DFT results

hexagonal NbN (niobium(III) nitride) (space group P-6m2), hafnium diffusion by exchange with a vacancy, replacing niobium, with a niobium-site vacancy as its partner by RPBE on r²SCAN geometries (remark: not checked against measurements; activation energies built on it missed their lab check) -> in-plane migration barrier, (001) plane 2.95 eV, upper-bound activation energy for migration in three dimensions 3.13 eV, peak energy of the highest impurity–vacancy exchange step, measured from the most strongly bound impurity–vacancy pair 2.52 eV
Ta2AlC (space group P63/mmc), Si migration by the interstitial mechanism by PBEsol on r²SCAN geometries (remark: not checked against measurements) -> in-plane migration barrier, (001) plane 0.39 eV, upper-bound activation energy for migration in three dimensions 7.31 eV, dissolution energy of Si at the rate-limiting saddle point (reference: bulk silicon) 2.06 eV
diffusion of the pair of substitutional P and a vacancy on Si sites along the (113) twin boundary in C54 TiSi2, conventional cell with a the shortest and c the longest edge by RPBE (remark: not checked against measurements) -> migration barrier along [1-10] 1.18 eV, minimum migration barrier over directions, relative to the bulk value 0.58 eV, migration barrier in the easiest direction minus the bulk's, plus the segregation energy -1.08 eV
cubic Mo3Si (trimolybdenum silicide) (space group Pm-3n), rhenium diffusion by exchange with a vacancy, replacing molybdenum, with a molybdenum-site vacancy as its partner by optB86b-vdW on r²SCAN geometries (remark: not checked against measurements; activation energies built on it missed their lab check) -> Em (3D) 2.90 eV, peak energy of the highest impurity–vacancy exchange step, measured from the most strongly bound impurity–vacancy pair 2.86 eV
orthorhombic NiSi (nickel monosilicide) (space group Pnma), calcium diffusion by exchange with a vacancy, at a Si lattice site with a paired Si vacancy, cell axes ordered b < a < c by RPBE on r²SCAN geometries (remark: not checked against measurements; an upper bound; activation energies built on it missed their lab check) -> migration energy along [010] 1.44 eV, upper-bound activation energy for migration in three dimensions 1.58 eV, peak energy of the highest impurity–vacancy exchange step, measured from the most strongly bound impurity–vacancy pair 1.15 eV
bixbyite scandium(III) oxide, V_Sc-mediated Zn_Sc diffusion, path: the lowest for long-range travel, charge -4 by HSE06 hybrid DFT (remark: the pair may not be bound; not checked against measurements) -> migration barrier Em 2.40 eV
Nb2N (space group P-31m), Sn migration by the interstitial mechanism by optB86b-vdW on r²SCAN geometries (remark: not checked against measurements; a lower, disordered structure isn't counted) -> in-plane migration barrier, (001) plane 0.63 eV, Em (3D) 1.96 eV, dissolution energy of Sn at the rate-limiting saddle point (reference: bulk tin) 8.88 eV, true interstitial energy above the ground-state configuration on a host lattice site 0.16 eV, migration barrier for purely interstitial diffusion, without occupying a host lattice site 0.47 eV
monoclinic ZrO2 (space group P21/c), Mn migration by the interstitial mechanism, path: the lowest for long-range travel along one line, charge +2 by HSE06 hybrid DFT (remark: a change of spin could lower the barrier; not checked against measurements) -> migration barrier Em 3.05 eV
cubic boron nitride, diffusion of interstitial antimony, path: the lowest for long-range travel, charge +3 by r2SCAN meta-GGA (remark: depends on the cell's size; not checked against measurements) -> migration barrier Em 6.22 eV
hexagonal TaN (tantalum(III) nitride) (space group P-62m), nickel diffusion by exchange with a vacancy, replacing tantalum, with a tantalum-site vacancy as its partner by r2SCAN meta-GGA (remark: not checked against measurements; activation energies built on it missed their lab check) -> migration energy along [001] 3.39 eV, upper-bound migration barrier for diffusion in the (001) plane 3.68 eV, upper-bound activation energy for migration in three dimensions 4.03 eV, peak energy of the highest impurity–vacancy exchange step, measured from the most strongly bound impurity–vacancy pair 0.89 eV
diffusion of the pair of substitutional B and a vacancy on Si sites in bulk C11b WSi2 by r2SCAN meta-GGA (remark: not checked against measurements) -> migration activation energy 0.70 eV
Ni2Al3 (space group P-3m1), Sb migration by the vacancy mechanism, on Al's site, paired with a vacancy of Al by optB86b-vdW on r²SCAN geometries (remark: not checked against measurements; an upper bound; activation energies built on it missed their lab check) -> in-plane migration barrier, (001) plane 1.32 eV, upper-bound activation energy for migration in three dimensions 1.86 eV, peak energy of the highest impurity–vacancy exchange step, measured from the most strongly bound impurity–vacancy pair 1.08 eV
hexagonal HfB2 (hafnium diboride) (space group P6/mmm), diffusion of interstitial silver by HSE06 on r²SCAN geometries (remark: not checked against measurements; a lower path may be missing; a hybrid on so coarse a k-mesh is unreliable in a metal) -> in-plane migration barrier, (001) plane 4.24 eV
MgO (magnesium monoxide), V_O-mediated C_O diffusion, path: the lowest for long-range travel, charge -2 by HSE06 hybrid DFT (remark: not checked against measurements) -> migration barrier Em 4.72 eV
cubic HfN (hafnium(III) nitride) (space group Fm-3m), gallium diffusion by exchange with a vacancy, replacing hafnium, with a hafnium-site vacancy as its partner by optB86b-vdW on r²SCAN geometries (remark: not checked against measurements; activation energies built on it missed their lab check) -> Em (3D) 3.51 eV, peak energy of the highest impurity–vacancy exchange step, measured from the most strongly bound impurity–vacancy pair 1.00 eV
hexagonal Pd2Si (dipalladium silicide) (space group P-62m), potassium diffusion by exchange with a vacancy, replacing palladium, with a palladium-site vacancy as its partner by RPBE on r²SCAN geometries (remark: not checked against measurements; activation energies built on it missed their lab check) -> in-plane migration barrier, (001) plane 1.21 eV, upper-bound activation energy for migration in three dimensions 4.04 eV, peak energy of the highest impurity–vacancy exchange step, measured from the most strongly bound impurity–vacancy pair 1.20 eV